Relaxed structures from a DFT study of these cases:
- solid Hf(C11H19O4)2(NMe2)2 (C11H19O4 has SMILES CC(C)(C)OC(=O)C=C([O-])OC(C)(C)C); molecular crystal, hypothetical packing copied from the Ti analogue
- gaseous Hf(C11H19O4)2(NMe2)2 (C11H19O4 has SMILES CC(C)(C)OC(=O)C=C([O-])OC(C)(C)C); hypothetical packing copied from the Ti analogue

They can include metastable forms, forms that only their symmetry keeps from distorting, and reference structures, such as a clean host or a free molecule. Many lattices were held, and may come from another functional.

The crystal (HfC26H50N2O8), relaxed in rev-vdW-DF2 with the lattice free:
{"group": "P-1", "cell": {"a": 11.759, "b": 12.008, "c": 24.052, "alpha": 99.87, "beta": 98.31, "gamma": 93.42}, "sites": [["C", "2i", 0.0141, 0.2156, 0.8871], ["C", "2i", 0.0171, 0.6482, 0.6273], ["C", "2i", 0.0289, 0.2299, 0.2597], ["C", "2i", 0.0519, 0.5435, 0.6023], ["C", "2i", 0.0537, 0.9306, 0.1939], ["C", "2i", 0.0561, 0.7755, 0.4937], ["C", "2i", 0.062, 0.4401, 0.136], ["C", "2i", 0.0644, 0.1331, 0.6527], ["C", "2i", 0.1165, 0.2787, 0.0664], ["C", "2i", 0.1207, 0.2639, 0.3129], ["C", "2i", 0.136, 0.9623, 0.9814], ["C", "2i", 0.148, 0.165, 0.3436], ["C", "2i", 0.1511, 0.3999, 0.0983], ["C", "2i", 0.153, 0.5373, 0.5779], ["C", "2i", 0.1553, 0.2812, 0.7368], ["C", "2i", 0.1563, 0.6575, 0.291], ["C", "2i", 0.1735, 0.6206, 0.0084], ["C", "2i", 0.1754, 0.1775, 0.694], ["C", "2i", 0.1778, 0.5765, 0.0591], ["C", "2i", 0.1869, 0.8794, 0.8869], ["C", "2i", 0.1879, 0.9425, 0.5097], ["C", "2i", 0.2023, 0.7354, 0.009], ["C", "2i", 0.2168, 0.8866, 0.9512], ["C", "2i", 0.2309, 0.3164, 0.2977], ["C", "2i", 0.2357, 0.9904, 0.7118], ["C", "2i", 0.2676, 0.2811, 0.511], ["C", "2i", 0.2676, 0.0751, 0.144], ["C", "2i", 0.2726, 0.7074, 0.326], ["C", "2i", 0.2728, 0.4092, 0.1318], ["C", "2i", 0.2739, 0.9278, 0.7536], ["C", "2i", 0.2759, 0.2051, 0.6635], ["C", "2i", 0.2796, 0.8361, 0.3443], ["C", "2i", 0.2824, 0.4674, 0.478], ["C", "2i", 0.2828, 0.5678, 0.752], ["C", "2i", 0.2829, 0.4098, 0.5299], ["C", "2i", 0.291, 0.4026, 0.9189], ["C", "2i", 0.2999, 0.6507, 0.3778], ["C", "2i", 0.3064, 0.8168, 0.7397], ["C", "2i", 0.3334, 0.1977, 0.8952], ["C", "2i", 0.3444, 0.9249, 0.9722], ["C", "2i", 0.3751, 0.7066, 0.2428], ["C", "2i", 0.3832, 0.6547, 0.7807], ["C", "2i", 0.3839, 0.3212, 0.9092], ["C", "2i", 0.3913, 0.4466, 0.5743], ["C", "2i", 0.4169, 0.6448, 0.8433], ["C", "2i", 0.4339, 0.7923, 0.5345], ["C", "2i", 0.4372, 0.0183, 0.1956], ["C", "2i", 0.4676, 0.668, 0.2165], ["C", "2i", 0.4807, 0.3439, 0.9607], ["C", "2i", 0.4867, 0.6962, 0.1639], ["C", "2i", 0.4875, 0.6456, 0.7495], ["C", "2i", 0.4986, 0.1308, 0.3669], ["H", "2i", 0, 0.5345, 0.3975], ["H", "2i", 0.0003, 0.9924, 0.1753], ["H", "2i", 0.0012, 0.8926, 0.2219], ["H", "2i", 0.0015, 0.3063, 0.2436], ["H", "2i", 0.0038, 0.8919, 0.3238], ["H", "2i", 0.0098, 0.7215, 0.0785], ["H", "2i", 0.0196, 0.1738, 0.5112], ["H", "2i", 0.0246, 0.5679, 0.8896], ["H", "2i", 0.0294, 0.6996, 0.5102], ["H", "2i", 0.0331, 0.2742, 0.0384], ["H", "2i", 0.0349, 0.2017, 0.6305], ["H", "2i", 0.0457, 0.929, 0.9659], ["H", "2i", 0.0474, 0.8178, 0.7318], ["H", "2i", 0.0593, 0.3855, 0.1683], ["H", "2i", 0.0658, 0.1764, 0.2261], ["H", "2i", 0.0691, 0.2615, 0.863], ["H", "2i", 0.0694, 0.1572, 0.9075], ["H", "2i", 0.0703, 0.1247, 0.3548], ["H", "2i", 0.0754, 0.746, 0.4498], ["H", "2i", 0.0772, 0.0604, 0.6204], ["H", "2i", 0.0839, 0.5284, 0.158], ["H", "2i", 0.0841, 0.2617, 0.7597], ["H", "2i", 0.0902, 0.6646, 0.3192], ["H", "2i", 0.0968, 0.8442, 0.8718], ["H", "2i", 0.1089, 0.2218, 0.0973], ["H", "2i", 0.1179, 0.0008, 0.5086], ["H", "2i", 0.1303, 0.7016, 0.2554], ["H", "2i", 0.1309, 0.978, 0.2212], ["H", "2i", 0.133, 0.3512, 0.7143], ["H", "2i", 0.1468, 0.0477, 0.9708], ["H", "2i", 0.1469, 0.5636, 0.9677], ["H", "2i", 0.1535, 0.9699, 0.028], ["H", "2i", 0.1594, 0.5667, 0.274], ["H", "2i", 0.1787, 0.0477, 0.1224], ["H", "2i", 0.1821, 0.249, 0.0402], ["H", "2i", 0.1872, 0.1012, 0.3153], ["H", "2i", 0.1881, 0.256, 0.4799], ["H", "2i", 0.196, 0.9651, 0.8766], ["H", "2i", 0.199, 0.4479, 0.4495], ["H", "2i", 0.2074, 0.5811, 0.7741], ["H", "2i", 0.2081, 0.9226, 0.4655], ["H", "2i", 0.2111, 0.1941, 0.3827], ["H", "2i", 0.2129, 0.3867, 0.2747], ["H", "2i", 0.2168, 0.8576, 0.3735], ["H", "2i", 0.226, 0.3942, 0.8802], ["H", "2i", 0.2338, 0.3089, 0.7684], ["H", "2i", 0.2353, 0.6686, 0.4063], ["H", "2i", 0.2438, 0.826, 0.8637], ["H", "2i", 0.2476, 0.3843, 0.9544], ["H", "2i", 0.257, 0.2785, 0.6429], ["H", "2i", 0.2577, 0.5718, 0.7067], ["H", "2i", 0.2603, 0.8791, 0.3077], ["H", "2i", 0.2623, 0.2383, 0.5475], ["H", "2i", 0.2635, 0.1472, 0.1794], ["H", "2i", 0.2652, 0.9891, 0.5372], ["H", "2i", 0.2671, 0.1832, 0.8568], ["H", "2i", 0.2701, 0.2514, 0.2702], ["H", "2i", 0.2769, 0.3472, 0.1608], ["H", "2i", 0.2821, 0.9676, 0.7983], ["H", "2i", 0.2892, 0.1334, 0.6308], ["H", "2i", 0.2927, 0.1783, 0.9314], ["H", "2i", 0.294, 0.3488, 0.3365], ["H", "2i", 0.2984, 0.5582, 0.3647], ["H", "2i", 0.2986, 0.4942, 0.1573], ["H", "2i", 0.3004, 0.5597, 0.4904], ["H", "2i", 0.3087, 0.4824, 0.7555], ["H", "2i", 0.3156, 0.1098, 0.1132], ["H", "2i", 0.3294, 0.491, 0.93], ["H", "2i", 0.3352, 0.3885, 0.1023], ["H", "2i", 0.3413, 0.2521, 0.4907], ["H", "2i", 0.342, 0.654, 0.866], ["H", "2i", 0.3498, 0.4339, 0.4538], ["H", "2i", 0.356, 0.2279, 0.6946], ["H", "2i", 0.3568, 0.7687, 0.5016], ["H", "2i", 0.3647, 0.0076, 0.9603], ["H", "2i", 0.3663, 0.9336, 0.0188], ["H", "2i", 0.3663, 0.8681, 0.3676], ["H", "2i", 0.3857, 0.6835, 0.4018], ["H", "2i", 0.3891, 0.4051, 0.6117], ["H", "2i", 0.3986, 0.8637, 0.9515], ["H", "2i", 0.4012, 0.1398, 0.8883], ["H", "2i", 0.4018, 0.5391, 0.5887], ["H", "2i", 0.4357, 0.0875, 0.2325], ["H", "2i", 0.4402, 0.1987, 0.3603], ["H", "2i", 0.4416, 0.3498, 0], ["H", "2i", 0.4457, 0.2853, 0.2305], ["H", "2i", 0.4463, 0.0618, 0.3795], ["H", "2i", 0.4482, 0.5611, 0.8463], ["H", "2i", 0.4599, 0.7233, 0.0403], ["H", "2i", 0.464, 0.6502, 0.7041], ["H", "2i", 0.4671, 0.4207, 0.5548], ["H", "2i", 0.4694, 0.5747, 0.0375], ["H", "2i", 0.4739, 0.3845, 0.7627], ["H", "2i", 0.4754, 0.4355, 0.2472], ["H", "2i", 0.476, 0.9031, 0.6746], ["H", "2i", 0.4781, 0.9479, 0.2122], ["H", "2i", 0.4854, 0.7113, 0.8646], ["H", "2i", 0.4855, 0.7173, 0.5336], ["H", "2i", 0.4875, 0.8605, 0.5219], ["H", "2i", 0.4943, 0.0518, 0.1681], ["Hf", "2i", 0.2344, 0.7985, 0.6053], ["Hf", "2i", 0.2549, 0.815, 0.1425], ["N", "2i", 0.0867, 0.846, 0.1498], ["N", "2i", 0.1549, 0.8405, 0.5305], ["N", "2i", 0.3217, 0.9819, 0.1649], ["N", "2i", 0.4011, 0.8284, 0.5902], ["O", "2i", 0.0707, 0.7452, 0.6305], ["O", "2i", 0.0832, 0.3602, 0.3517], ["O", "2i", 0.1493, 0.4636, 0.0505], ["O", "2i", 0.1779, 0.4319, 0.5569], ["O", "2i", 0.1934, 0.7663, 0.9574], ["O", "2i", 0.2046, 0.6339, 0.1097], ["O", "2i", 0.2083, 0.0955, 0.732], ["O", "2i", 0.2211, 0.6231, 0.5746], ["O", "2i", 0.2259, 0.9556, 0.6575], ["O", "2i", 0.2346, 0.8111, 0.0543], ["O", "2i", 0.299, 0.7677, 0.2223], ["O", "2i", 0.3023, 0.7608, 0.6892], ["O", "2i", 0.3453, 0.7711, 0.7857], ["O", "2i", 0.3682, 0.6755, 0.2935], ["O", "2i", 0.4235, 0.3513, 0.8572], ["O", "2i", 0.4271, 0.7602, 0.1364]]}

A free molecule (26 C, 50 H, 1 Hf, 2 N and 8 O atoms), relaxed in rev-vdW-DF2:
87
pbc="F F F"
H -0.635 -1.898 -3.509
H 0.117 4.02 0.383
H -1.862 -3.917 1.584
H -1.877 -2.848 0.155
H -3.075 -2.614 1.459
H -2.263 -1.695 3.67
H -0.515 -1.353 3.841
H -1.094 -3.042 3.743
H 3.253 -2.36 2.305
H 1.555 -2.911 2.441
H 2.347 -2.09 3.818
H 2.738 0.328 3.704
H 2.273 1.227 2.233
H 3.682 0.129 2.202
H -3.693 1.19 -4.284
H -5.111 1.503 -3.243
H -4.718 -0.168 -3.743
H -4.613 -0.952 -1.337
H -5.1 0.691 -0.847
H -3.638 -0.052 -0.138
H -2.162 1.896 -0.92
H -3.557 2.727 -1.659
H -2.132 2.33 -2.652
H 1.791 -4.084 0.1
H 3.076 -5.185 -0.467
H 1.432 -5.318 -1.145
H 2.43 -5.127 -3.459
H 4.073 -4.927 -2.785
H 3.406 -3.697 -3.897
H 3.739 -1.828 -2.214
H 4.533 -3.043 -1.179
H 3.209 -2.043 -0.518
H 2.645 1.013 -3.851
H 1.111 1.854 -3.512
H 1.591 0.444 -2.527
H 2.423 4.013 -3.381
H 3.973 3.158 -3.624
H 3.736 4.191 -2.185
H 4.289 2.28 -0.618
H 4.619 1.281 -2.057
H 3.48 0.696 -0.81
H -2.336 4.741 4.028
H -3.798 3.801 4.444
H -3.589 4.448 2.791
H -1.086 1.193 4.158
H -2.282 1.936 5.254
H -0.831 2.853 4.776
H -3.817 2.151 1.739
H -4.169 1.549 3.379
H -2.898 0.766 2.4
O -2.391 -0.319 -2.661
O 1.374 -3.01 -2.472
O 1.759 2.91 -1.156
O -1.419 3.194 2.201
O -1.334 -0.343 -0.641
O 0.842 -1.976 -0.517
O 1.194 0.917 -0.205
O -0.628 1.097 1.812
C -1.397 -0.745 -1.85
C 0.577 -2.188 -1.759
C 1.046 2.182 -0.267
C -0.617 2.351 1.519
C -0.495 -1.636 -2.464
C 0.176 2.945 0.534
N -1.093 -1.964 1.908
N 1.774 -0.828 2.204
C -2.014 -2.87 1.247
C -1.247 -2.013 3.35
C 2.251 -2.101 2.711
C 2.651 0.26 2.598
C -4.289 0.801 -3.446
C -4.234 0.042 -1.053
C -2.771 1.975 -1.828
C 2.189 -4.609 -0.776
C 3.158 -4.394 -3.083
C 3.569 -2.565 -1.413
C 1.963 1.334 -3.047
C 3.243 3.487 -2.871
C 3.837 1.585 -1.343
C -3.064 4.008 3.651
C -1.585 2.132 4.425
C -3.364 1.727 2.649
C -3.421 0.643 -2.2
C 2.586 -3.637 -1.886
C 2.708 2.279 -2.105
C -2.361 2.715 3.245
Hf 0.156 -0.639 0.941

A free molecule (26 C, 50 H, 1 Hf, 2 N and 8 O atoms), relaxed in rev-vdW-DF2:
87
pbc="F F F"
H 1.38 0.477 3.76
H -3.884 -0.702 -0.83
H 3.685 2.632 -0.904
H 2.492 2.305 0.385
H 2.192 3.606 -0.803
H 1.644 2.946 -3.178
H 1.61 1.201 -3.576
H 3.164 2.012 -3.22
H 3.09 -2.522 -2.36
H 3.356 -0.756 -2.233
H 2.821 -1.476 -3.78
H 0.504 -2.256 -3.997
H -0.6 -2.135 -2.598
H 0.715 -3.345 -2.598
H -2.306 1.77 0.887
H -3.413 2.94 1.656
H -2.923 1.469 2.535
H -2.217 2.957 4.457
H -2.619 4.437 3.539
H -0.975 4.215 4.205
H 0.081 4.513 1.925
H -1.55 4.829 1.279
H -0.521 3.578 0.524
H 4.307 -1.102 0.217
H 5.544 -2.262 0.774
H 5.319 -0.721 1.642
H 5.049 -2.031 3.787
H 5.21 -3.581 2.913
H 3.77 -3.268 3.924
H 2.182 -3.668 1.989
H 3.618 -4.115 1.033
H 2.481 -2.889 0.406
H -0.868 -3.324 3.352
H -1.922 -1.903 3.133
H -0.375 -2.01 2.249
H -3.813 -3.497 2.598
H -2.735 -4.916 2.724
H -3.668 -4.63 1.226
H -1.568 -4.646 -0.185
H -0.649 -5.026 1.295
H -0.163 -3.639 0.277
H -4.682 2.064 -4.217
H -3.963 3.693 -4.371
H -4.707 3.184 -2.828
H -0.979 1.4 -4.11
H -1.811 2.596 -5.141
H -2.514 0.972 -4.924
H -2.58 3.632 -1.523
H -1.9 4.269 -3.042
H -1.011 3.021 -2.127
O -0.358 2.079 2.912
O 2.904 -1.2 2.66
O -2.654 -2.349 0.611
O -3.169 1.177 -2.349
O 0.043 1.289 0.813
O 2.018 -0.58 0.659
O -0.71 -1.349 -0.033
O -1.012 0.67 -1.836
C 0.302 1.263 2.061
C 2.046 -0.448 1.94
C -1.982 -1.413 -0.096
C -2.268 0.428 -1.681
C 1.255 0.432 2.681
C -2.806 -0.571 -0.867
N 1.927 1.618 -1.534
N 1.326 -1.326 -2.273
C 2.599 2.578 -0.676
C 2.091 1.957 -2.936
C 2.706 -1.528 -2.676
C 0.449 -2.305 -2.888
C -2.576 2.247 1.836
C -1.829 3.698 3.743
C -0.807 4.04 1.476
C 4.794 -1.525 1.103
C 4.498 -2.809 3.24
C 2.96 -3.278 1.313
C -1.23 -2.587 2.617
C -3.116 -4.141 2.043
C -1.021 -4.204 0.662
C -4.114 2.844 -3.689
C -1.961 1.779 -4.418
C -2.009 3.363 -2.425
C -1.406 3.019 2.443
C 3.789 -2.211 2.028
C -1.955 -3.32 1.489
C -2.763 2.303 -3.228
Hf 0.743 0.067 -0.869
